DFT results

Formula & Symmetry & Case & Functional & Remark & Result \\
\hline
Ni$_{2}$Al$_{3}$ & #164 & unsupported 1.2-nm-thick nanosheet with (11-20) faces, made, decomposed using atomic-sphere projections, conduction along [0001] at 300 K, film of 6 atomic planes & DFT-r2SCAN & - & layer-resolved ballistic conductance fraction (layer 1 from the top, mixed Al–Ni plane) 20.9 %; layer-resolved ballistic conductance fraction (layer 2 from the top, mixed Al–Ni plane) 16.3 %; layer-resolved ballistic conductance fraction (layer 3 from the top, mixed Al–Ni plane) 12.8 % \\
OsAl & #221 & isolated [100] wire in vacuum, 0.83 nm in diameter,, 12-atom Al$_{6}$Os$_{6}$ repeat unit, axial transport at 300 K, atomic-sphere projection & DFT-r2SCAN & magnetic here, unlike the bulk, perhaps spuriously; functionals differ widely on its moments; its moments gain little, and may vanish with more k-points & relative contribution of under-coordinated atoms to the ballistic conductance 77.0 % \\
NbP & I41md & free-standing 1.09 nm thick (112) film, 10 atomic layers, unlike faces with the top one Nb-terminated, with 3.4 Cl atoms/nm² adsorbed in an ordered layer on the top face, 300 K, current along [1-10], by projection on atomic spheres & DFT-r2SCAN & magnetic here, unlike the bulk, perhaps spuriously; functionals differ widely on its moments & proportion of the total ballistic conductance G$_{bal}$ in the chlorine adlayer 0.9 %; ballistic conductance projected onto layer 1 from the top (Nb), normalised to the total 27.1 %; ballistic conductance projected onto layer 2 from the top (P), normalised to the total 1.8 %; ballistic conductance projected onto layer 3 from the top (Nb), normalised to the total 12.7 %; ballistic conductance projected onto layer 4 from the top (P), normalised to the total 0.8 %; ballistic conductance projected onto layer 5 from the top (Nb), normalised to the total 10.8 % \\
AuAl$_{2}$ & #225 & isolated [110] wire in vacuum, 1.16 nm in diameter,, 25-atom Al$_{16}$Au$_{9}$ repeat unit, axial transport at 300 K, atomic-sphere projection & DFT-r2SCAN & - & relative contribution of under-coordinated atoms to the ballistic conductance 82.0 % \\
NbAs & I41md & free-standing 0.68 nm thick (112) film, 6 atomic layers, unlike faces with the top one Nb-terminated, with 3.2 H atoms/nm² adsorbed in an ordered layer on the top face, 300 K, current along [1-10], by projection on atomic spheres & DFT-r2SCAN & magnetic here, unlike the bulk, perhaps spuriously; functionals differ widely on its moments; gapped, so only thermal carriers conduct and the value is very unsure & ballistic conductance projected onto layer 6 from the top (As), normalised to the total 2.4 % \\
CoSi$_{2}$ & #225 & unsupported 1.13-nm-thick nanosheet with (110) faces, made, 6 atomic layers thick, top surface covered by an ordered chlorine overlayer at 5 atoms nm⁻², T = 300 K, current ∥ [1-10], from atomic-sphere projections & DFT-r2SCAN & - & proportion of the total ballistic conductance G$_{bal}$ in the chlorine adlayer 1.2 %; layer-resolved ballistic conductance fraction (layer 1 from the top, mixed Co–Si plane) 15.0 %; layer-resolved ballistic conductance fraction (layer 2 from the top, mixed Co–Si plane) 15.6 %; layer-resolved ballistic conductance fraction (layer 3 from the top, mixed Co–Si plane) 13.7 %; layer-resolved ballistic conductance fraction (layer 4 from the top, mixed Co–Si plane) 15.6 %; layer-resolved ballistic conductance fraction (layer 5 from the top, mixed Co–Si plane) 14.6 % \\
TaC & #225 & isolated [110] wire in vacuum, 1.27 nm in diameter,, 36-atom Ta$_{18}$C$_{18}$ repeat unit, axial transport at 300 K, atomic-sphere projection & DFT-r2SCAN & magnetic here, unlike the bulk, perhaps spuriously; functionals differ widely on its moments; its moments gain little, and may vanish with more k-points & relative contribution of under-coordinated atoms to the ballistic conductance 60.0 % \\
ScAl & #221 & unsupported 1.43-nm-thick nanosheet with (110) faces, made, decomposed using atomic-sphere projections, conduction along [001] at 300 K, film of 6 atomic planes & DFT-r2SCAN & - & layer-resolved ballistic conductance fraction (layer 1 from the top, mixed Al–Sc plane) 19.8 %; layer-resolved ballistic conductance fraction (layer 2 from the top, mixed Al–Sc plane) 18.1 %; layer-resolved ballistic conductance fraction (layer 3 from the top, mixed Al–Sc plane) 12.0 %; layer-resolved ballistic conductance fraction (layer 4 from the top, mixed Al–Sc plane) 12.0 %; layer-resolved ballistic conductance fraction (layer 5 from the top, mixed Al–Sc plane) 18.1 %; layer-resolved ballistic conductance fraction (layer 6 from the top, mixed Al–Sc plane) 19.9 % \\
Al$_{3}$Hf & #139 & unsupported 2.88-nm-thick nanosheet with (001) faces, made, Al3Ti-type (D022), 13 atomic planes, Al-terminated top and bottom, 300 K, transport direction [010], resolved by projection onto atomic spheres & DFT-r2SCAN & - & ballistic conductance projected onto layer 7 from the top (Al), normalised to the total 2.6 % \\
CuAl$_{2}$ & #140 & unsupported 0.8-nm-thick nanosheet with (100) faces, made, [001] transport at 300 K, 8-atomic-layer slab with two Al-terminated surfaces, each cleaved 1.09 Å above the underlying Al layer, top side carrying an ordered H adlayer of 3.5 × 10¹⁴ atoms/cm², from projections onto atom-centered spheres & DFT-r2SCAN & - & proportion of the total ballistic conductance G$_{bal}$ in the hydrogen adlayer 1.1 %; ballistic conductance projected onto layer 1 from the top (Al), normalised to the total 9.2 %; ballistic conductance projected onto layer 2 from the top (Al), normalised to the total 9.4 %; ballistic conductance projected onto layer 3 from the top (Cu), normalised to the total 23.4 %; ballistic conductance projected onto layer 4 from the top (Al), normalised to the total 8.4 %; ballistic conductance projected onto layer 5 from the top (Al), normalised to the total 7.6 % \\
PtAl & #198 & unsupported 3.1-nm-thick nanosheet with (110) faces, made, 54-atomic-layer slab, both surfaces Al-terminated and cut 0.65 Å above the next Al/Pt layer, T = 300 K, transport along [001], projected onto atomic spheres & DFT-r2SCAN & - & ballistic conductance projected onto layer 31 from the top (Al), normalised to the total 0.2 %; layer-resolved ballistic conductance fraction (layer 32 from the top, mixed Al–Pt plane) 1.8 %; ballistic conductance projected onto layer 33 from the top (Pt), normalised to the total 1.6 %; ballistic conductance projected onto layer 34 from the top (Pt), normalised to the total 1.6 %; layer-resolved ballistic conductance fraction (layer 35 from the top, mixed Al–Pt plane) 1.9 %; ballistic conductance projected onto layer 36 from the top (Al), normalised to the total 0.2 % \\
RhSi & #62 & unsupported 0.77-nm-thick nanosheet with (010) faces, made, decomposed using atomic-sphere projections, conduction along [100] at 300 K, film of 5 atomic planes & DFT-r2SCAN & magnetic here, unlike the bulk, perhaps spuriously; functionals differ widely on its moments & layer-resolved ballistic conductance fraction (layer 1 from the top, mixed Rh–Si plane) 28.1 %; layer-resolved ballistic conductance fraction (layer 2 from the top, mixed Rh–Si plane) 13.3 %; layer-resolved ballistic conductance fraction (layer 3 from the top, mixed Rh–Si plane) 17.2 % \\
IrSi & #62 & unsupported 1.66-nm-thick nanosheet with (101) faces, made, 24 atomic planes, both surfaces ending in Ir 0.21 Å above the adjacent Si plane as cut, current in the [010] direction at 300 K, from atomic-sphere projections & DFT-r2SCAN & magnetic here, unlike the bulk, perhaps spuriously; functionals differ widely on its moments & ballistic conductance projected onto layer 1 from the top (Ir), normalised to the total 10.3 %; ballistic conductance projected onto layer 2 from the top (Si), normalised to the total 0.8 %; ballistic conductance projected onto layer 3 from the top (Si), normalised to the total 0.7 %; ballistic conductance projected onto layer 4 from the top (Si), normalised to the total 0.5 %; ballistic conductance projected onto layer 5 from the top (Si), normalised to the total 0.6 %; ballistic conductance projected onto layer 6 from the top (Ir), normalised to the total 13.0 % \\
TaAs & #109 & unsupported 0.59-nm-thick nanosheet with (001) faces, made, asymmetric slab of 4 atomic layers, ordered O adlayer (8.4 atoms/nm²) on the Ta-terminated top surface, T = 300 K, transport along the higher-conductance in-plane <100> direction, projected onto atomic spheres & DFT-r2SCAN & - & proportion of the total ballistic conductance G$_{bal}$ in the oxygen adlayer 3.5 %; ballistic conductance projected onto layer 1 from the top (Ta), normalised to the total 58.0 %; ballistic conductance projected onto layer 2 from the top (As), normalised to the total 3.9 %; ballistic conductance projected onto layer 3 from the top (Ta), normalised to the total 25.7 %; ballistic conductance projected onto layer 4 from the top (As), normalised to the total 8.9 % \\
Ta2N & P-3m1 & free-standing 2.94 nm thick (0001) film, 18 atomic layers, both faces Ta-terminated and cut 1.26 Å above the next N layer, 300 K, current along [11-20], by projection on atomic spheres & DFT-r2SCAN & - & ballistic conductance projected onto layer 1 from the top (Ta), normalised to the total 7.2 %; ballistic conductance projected onto layer 2 from the top (N), normalised to the total 1.3 %; ballistic conductance projected onto layer 3 from the top (Ta), normalised to the total 7.3 %; ballistic conductance projected onto layer 4 from the top (Ta), normalised to the total 6.2 %; ballistic conductance projected onto layer 5 from the top (N), normalised to the total 1.3 %; ballistic conductance projected onto layer 6 from the top (Ta), normalised to the total 8.8 % \\
MoP & #187 & unsupported 1.12-nm-thick nanosheet with (10-10) faces, made, 8-atomic-layer slab with inequivalent surfaces, ordered O overlayer adsorbed on the P-terminated top at a coverage of 9.7 atoms nm⁻², current in the [0001] direction at 300 K, from atomic-sphere projections & DFT-r2SCAN & - & ballistic conductance projected onto layer 6 from the top (Mo), normalised to the total 13.2 %; ballistic conductance projected onto layer 7 from the top (P), normalised to the total 2.0 %; ballistic conductance projected onto layer 8 from the top (Mo), normalised to the total 35.6 % \\
Al$_{3}$Sc & #221 & unsupported 1.3-nm-thick nanosheet with (110) faces, made, 9-atomic-layer slab, Al termination on both surfaces, ordered Cl overlayer adsorbed on the upper one at a coverage of 4.2 atoms/nm², 300 K, current ∥ [001], atomic-sphere projection & DFT-r2SCAN & - & layer-resolved ballistic conductance fraction (layer 6 from the top, mixed Al–Sc plane) 18.1 %; ballistic conductance projected onto layer 7 from the top (Al), normalised to the total 4.6 %; layer-resolved ballistic conductance fraction (layer 8 from the top, mixed Al–Sc plane) 21.5 %; ballistic conductance projected onto layer 9 from the top (Al), normalised to the total 7.4 % \\